r²SCAN+rVV10 predicts that ZB Al0.67Sc0.33N:Zn (Zn on 12.5% of cation sites, compensating V_N on 4.17% of N sites) (stress-free, one quasi-random Al26Sc16Zn6N46 cell) has a volume per cation of 23.72 Å³.

harmonic transition-state theory on optB88-vdW//rev-vdW-DF2 predicts that the reaction WBr* + H* → W* + HBr* on W(110) (remark: the same calculation in rev-vdW-DF2 missed its lab check on barriers) has a log10 of the reverse rate coefficient in s⁻¹ per surface site at 300 °C, for unit coverages of the reacting species of 10.4.

ωB97M-V//PBE0-D3(BJ) gives gaseous PF2 a ground-state 2S+1 of 2.

optB88-vdW//rev-vdW-DF2 gives the reaction Mo(NH2)(HI)* → Mo(NH2)* + HI* on Mo/N-terminated β-Mo2N(001) (remark: the same calculation in rev-vdW-DF2 missed its lab check) an activation energy (Ea) relative to the adsorbed reactant state of 0.40 eV.

rev-vdW-DF2//r²SCAN+rVV10 gives tricarbonyl(trimethylenemethane)ruthenium adsorbed on dried non-crystalline SiO2 featuring exposed, strained Si sites and free OH groups at an areal density of 1.4 nm⁻² (1.45 nm² cell) (remark: not checked against measurements; one patch of a glass that a learned potential made; the slab has a lower form) an adsorption energy for molecular (undissociated) adsorption, negative if favourable of -0.55 eV.

HSE06 on r²SCAN+rVV10 geometries gives 1L-Ga2Se3 (α-In2Se3 type) (relaxed from a polar start, fourfold metal below and sixfold above) (remark: not checked against measurements) an out-of-plane dipole moment per unit area P_2D (positive upward) of -11.77 pC/m and a vacuum-to-vacuum electrostatic potential step (top minus bottom) of -1.329 V.

HSE06 on r²SCAN+rVV10 geometries predicts that the (21-30) 180° domain wall in wurtzite Al0.833B0.167N (an IDB* with a kink every 2½ cells, whose step moves those kinks, one random arrangement of 216 sites) (remark: not checked against measurements; a lower form on the path isn't counted) has a DW energy of 296 mJ/m².

DD-RSH-CAM gives nickel in an interstitial position in monoclinic hafnium oxide (P21/c) a nearest-neighbour Ni–O distance, charge state +4 of 1.82 angstrom, a nearest-neighbour Ni–O distance, charge state +2 of 1.93 angstrom, a nearest-neighbour Ni–O distance, charge state +1 of 1.97 angstrom and a nearest-neighbour Ni–O distance, charge state 0 of 1.92 angstrom.

r²SCAN with a full core hole gives an O atom (neighbours In at 2.09 Å (which has 6 O), In at 2.09 Å (5 O), In at 2.23 Å (5 O); 3.59 Å from the defect) at an O vacancy (charge +2; the missing O was bonded to 3 In; nearest metals In at 2.5 Å, In at 2.9 Å, In at 3.2 Å, In at 3.6 Å and In at 3.8 Å) in a-In2O3 (1 eV broadening, energy scale calibrated to ZnO's measured peak) (remark: not checked against measurements; a learned potential made the glass; includes a lasting rearrangement of the glass) an O K-edge absorption cross section at the 1st of 4 peaks of 1.13 Mb, a σ_peak (O K-edge, 2nd of 4 peaks) of 0.64 Mb, an O K-edge XAS peak height (absolute cross section, 3rd of 4 peaks) of 0.61 Mb and an O K-edge absorption cross section at the 4th of 4 peaks of 0.39 Mb.

r²SCAN-D4//ωB97X-D3(BJ) predicts that the gas-phase ion-pair formation e⁻ + SiH3(OEt) → SiH2(OEt)⁺ + H⁻ + e⁻ (remark: not checked against measurements) has a thermochemical threshold at 0 K of 10.08 eV.

harmonic transition-state theory on RPBE//rev-vdW-DF2 gives CH2CH(O)CHC* → CHCH(O)CHC* + H* on Ir(111) a log10 of the forward rate constant in s⁻¹ at 200 °C of 5.4, a log10 of the forward rate constant in s⁻¹ at 300 °C of 6.8, a log10 of the forward rate constant in s⁻¹ at 400 °C of 7.8 and a log10 of the reverse rate coefficient in s⁻¹ per surface site at 300 °C, for unit coverages of the reacting species of 9.4.

r²SCAN+rVV10 gives a T-phase (P4mm) PbZr0.5Ti0.5O3 (001) layer between two grounded Pt (001) contacts (17 cation planes thick, ending in PbO, ordered alloy, fcc Pt strained to fit the film, abrupt single-domain model, at the interface that the polarization points toward) (remark: not checked against measurements) an areal density of contacts between lead in the film and platinum in the electrode of 6.3 per nm², a d_min(Pb_film–Pt_electrode) of 2.63 angstrom and a mean interfacial bond length between film Pb and electrode Pt of 2.63 angstrom.